Calculated properties

1. the aqueous cleavage of the Si-N bond of Si(NHSiH3)3-NH2 (a cluster model of silicon nitride) by HF with H3PO4, 3 further explicit waters, etchant at 1 mol/L, its parts already together, associative path: r2SCAN-D4/SMD//B3LYP-D4 (remark: this method missed its lab check) free energy of adduct intermediate IM3 with respect to the isolated reactants at 25 °C -57.0 kJ mol⁻¹, ΔG‡ of TS4 (Si–O bond scission) measured from the separated reactants at 25 °C -13.8 kJ mol⁻¹, relative Gibbs energy of intermediate 4 (adduct, 25 °C, separated reactants taken as zero) -59.4 kJ mol⁻¹, Gibbs free energy of TS5 (H transfer) relative to the separated reactants at 25 °C -52.2 kJ mol⁻¹, ΔG(INT5, adduct) at 25 °C relative to separated reactants -48.2 kJ mol⁻¹, ΔG‡ of the Si-N bond-breaking transition state TS6 with respect to the separated reactants at 25 °C -25.7 kJ mol⁻¹
2. the aqueous cleavage of the Si-N bond of Si(NH2)2F-NHSiH3 (a cluster model of silicon nitride) by H3PO4, 4 further explicit waters, etchant at 1 mol/L, associative path: r2SCAN-D4/SMD//B3LYP-D4 (remark: this method missed its lab check) free energy of adduct intermediate IM3 with respect to the isolated reactants at 25 °C -62.5 kJ mol⁻¹, relative Gibbs energy of intermediate 4 (adduct, 25 °C, separated reactants taken as zero) -68.0 kJ mol⁻¹, relative Gibbs free energy of TS5 (2 H transfers, 25 °C, separated reactants = 0) -65.5 kJ mol⁻¹, ΔG(INT5, adduct) at 25 °C relative to separated reactants -94.6 kJ mol⁻¹, ΔG‡ of the Si-N bond-breaking transition state TS6 with respect to the separated reactants at 25 °C -61.4 kJ mol⁻¹, Gibbs energy ΔG of the post-reactive complex relative to the reactants at infinite separation (25 °C) -104.7 kJ mol⁻¹
3. aqueous Si-O scission with NH3 as the etching species (Si(OH)F2-OSiH3 cluster for SiO2), 3 additional explicit H₂O, etchant at 1 mol L⁻¹, associative reaction path: ωB97M-V/C-PCM//B3LYP-D4 (remark: this method missed its lab check) free energy of adduct intermediate IM3 with respect to the isolated reactants at 25 °C 50.3 kJ mol⁻¹, ΔG‡ of TS4 (Si–O bond scission) measured from the separated reactants at 25 °C 48.8 kJ mol⁻¹, Gibbs energy ΔG of the post-reactive complex relative to the reactants at infinite separation (25 °C) 22.3 kJ mol⁻¹
4. cleavage of the Al-O bond in Al(OH)2(H2O)-OSi(OH)3 (a model cluster for Al silicate) by aqueous H3PO4, plus 3 explicit H2O, etchant conc. 1 M, route beginning with attachment of the incoming group to the metal: ωB97M-V/SMD//B3LYP-D4 (remark: this method missed its lab check; includes the metal's uptake of water; the metal may hold too few waters; forms with a further bridge, which can be much lower, were left out) third-intermediate free energy relative to infinitely separated reactants (non-water ligand added to the metal, bond still intact, T = 25 °C) -16.5 kJ mol⁻¹, ΔG‡ of TS4 (Al–O bond scission) measured from the separated reactants at 25 °C -6.8 kJ mol⁻¹, Gibbs energy ΔG of the post-reactive complex relative to the reactants at infinite separation (25 °C) -23.4 kJ mol⁻¹
5. Si–N bond-breaking reaction of SiF3-NHSiH3 (a cluster representing silicon nitride) with HF and H3PO4 in water, associative route in 1 M pre-associated etchant with 3 extra explicit solvent waters: PBE0-D3(BJ)/SMD//B3LYP-D4 (remark: this method missed its lab check) free energy of adduct intermediate IM3 with respect to the isolated reactants at 25 °C -37.1 kJ mol⁻¹, Gibbs energy ΔG of the post-reactive complex relative to the reactants at infinite separation (25 °C) -46.7 kJ mol⁻¹
6. indium silicate wet-etch step in which aqueous HF2⁻ cleaves the In–O bond of the model cluster [In(OH)3-OSi(OH)3]⁻, plus 3 explicit H2O, etchant conc. 1 M, route beginning with attachment of the incoming group to the metal: LC-ωPBE-D3(BJ)/SMD//B3LYP-D4 (remark: this method missed its lab check; continuum solvation is poor at so high a charge; includes the metal's uptake of water; the metal may hold too few waters; forms with a further bridge, which can be much lower, were left out) third-intermediate free energy relative to infinitely separated reactants (non-water ligand added to the metal, bond still intact, T = 25 °C) 0.4 kJ mol⁻¹, ΔG‡ of TS4 (In–O bond scission) measured from the separated reactants at 25 °C 6.2 kJ mol⁻¹, Gibbs energy ΔG of the post-reactive complex relative to the reactants at infinite separation (25 °C) -11.7 kJ mol⁻¹
7. aqueous cleavage of the Si-N bond of SiF2-NH in the ring SiF2NH(SiH2NH)2 (a cluster model of silicon nitride) by water, 3 additional explicit water molecules, pure water, associative mechanism: ωB97M-V/C-PCM//B3LYP-D4 (remark: this method missed its lab check) free energy of adduct intermediate IM3 with respect to the isolated reactants at 25 °C 7.4 kJ mol⁻¹, ΔG‡ of TS4 (Si–N bond scission) measured from the separated reactants at 25 °C 9.0 kJ mol⁻¹, Gibbs energy ΔG of the post-reactive complex relative to the reactants at infinite separation (25 °C) -38.8 kJ mol⁻¹
8. rupture of the Si–N linkage upon OH⁻ attack on Si(NH2)F2–N(SiH3)2 (a molecular model of silicon nitride) in aqueous media, 3 additional explicit H₂O, etchant at 1 mol L⁻¹, associative reaction path: ωB97M-V/SMD//B3LYP-D4 (remark: this method missed its lab check) free energy of adduct intermediate IM3 with respect to the isolated reactants at 25 °C -59.9 kJ mol⁻¹, relative Gibbs energy of intermediate 4 (adduct, 25 °C, separated reactants taken as zero) -0.8 kJ mol⁻¹, relative free energy ΔG of the Si–N bond-breaking transition state TS5 at 25 °C (separated reactants taken as zero) 2.3 kJ mol⁻¹, Gibbs energy ΔG of the post-reactive complex relative to the reactants at infinite separation (25 °C) -73.2 kJ mol⁻¹
9. the aqueous cleavage of the Si-N bond of SiF3-NHSiH3 (a cluster model of silicon nitride) by H3PO4, 3 further explicit waters, etchant at 1 mol/L, associative path: DLPNO-CCSD(T)/CBS//B3LYP-D4 plus ωB97M-V/SMD solvation (remark: this method missed its lab check) free energy of adduct intermediate IM3 with respect to the isolated reactants at 25 °C -20.7 kJ mol⁻¹, Gibbs energy of the fourth transition state relative to the separated reactants (Si-N breaks and 3 H transfers, 25 °C) 22.7 kJ/mol, Gibbs energy ΔG of the post-reactive complex relative to the reactants at infinite separation (25 °C) -36.3 kJ mol⁻¹
10. hydrolysis of Si(CH3)(NH2)2–NHSiH3 (a cluster mimicking SiCN) at the Si–N bond promoted by H3PO4(aq), 3 additional explicit H₂O, etchant at 1 mol L⁻¹, associative reaction path: LC-ωPBE-D3(BJ)/SMD//B3LYP-D4 (remark: this method missed its lab check) free energy of adduct intermediate IM3 with respect to the isolated reactants at 25 °C -34.7 kJ mol⁻¹, ΔG‡ of TS4 (Si–N bond scission) measured from the separated reactants at 25 °C -16.9 kJ mol⁻¹, Gibbs energy ΔG of the post-reactive complex relative to the reactants at infinite separation (25 °C) -85.5 kJ mol⁻¹
11. aqueous Si-N scission with H3PO4 as the etching species (Si(NH2)3-N(CH3)SiH3 cluster for SiCN), 3 additional explicit H₂O, etchant at 1 mol L⁻¹, associative reaction path: ωB97M-V/C-PCM//B3LYP-D4 (remark: this method missed its lab check) free energy of adduct intermediate IM3 with respect to the isolated reactants at 25 °C -43.1 kJ mol⁻¹, ΔG‡ of TS4 (Si–N bond scission) measured from the separated reactants at 25 °C -24.6 kJ mol⁻¹, Gibbs energy ΔG of the post-reactive complex relative to the reactants at infinite separation (25 °C) -48.2 kJ mol⁻¹